LaOCl (lanthanum oxychloride) [P4/nmm], cell parameters taken from YOCl; HSE06; calculated smallest direct gap 5.025 eV